{"compound": "gallium aluminum arsenide Ga2Al3As5", "space_group": "R3m", "system": "(11-20) face, 8.1 Å thick", "method": "GGA-PBEsol", "ionization potential [eV]": 5.1}
{"compound": "Sr2CaF6", "space_group": "P-3m1", "system": "(11-20) surface, 7.9 Å film", "method": "PW91", "ionization potential [eV]": 6.6}